Calculated properties

crystal	symmetry	system	method	remark	result
monoclinic Sn2CdPb5Te8	Cm	-	N12	-	E_f -0.3 eV atom⁻¹
Pd3Au3In2	Pmmm	-0.5% uniaxial strain along [001]	r2SCAN	doubtful: the k-mesh, or the interpolation on it, may be too coarse	density of states within about 0.2 eV of the Fermi energy 0.360 states/eV per atom
Al5GaPBi2Sb3	Cm	-	SevenNet-0 (machine-learned potential)	-	atomic volume 29 Å^3/atom
trigonal InLaGeN2O2	P3m1	-	r2SCAN	-	orientationally averaged effective hole mass (harmonic average) 1.470 m0
orthorhombic ordered HfGa0.75Al0.25	Pmm2	-	r2SCAN	-	density of states within about 0.2 eV of the Fermi energy 0.500 states/eV per atom; Hill shear modulus 73.79 GPa; VRH Young's modulus 185.8 GPa; Poisson's ratio from the Hill-averaged bulk and shear moduli 0.259; polycrystalline longitudinal sound velocity 4.631 km s⁻¹; transverse wave speed c_T in a polycrystalline solid 2.642 km s⁻¹
orthorhombic SnV2Nb	Ama2	-	r2SCAN+D3(BJ)	-	density of states within about 0.2 eV of the Fermi energy 1.150 states/eV per atom
monoclinic Sn4Si9C	Cm	+0.8% uniaxial strain along [001]	r2SCAN	-	atomic volume 22 Å^3/atom
In8AlGaP6Bi4	C2	on the lattice of In8AlGaP6Sb4	r2SCAN	-	calculated VBM–CBM gap 0.0 eV